Calculated properties

Crystal & Space group & Theory & Electron effective mass [m_e] \\
\hline
Rb2PaBr2Cl4 & I4/mmm & r²SCAN+rVV10 & 8.00 \\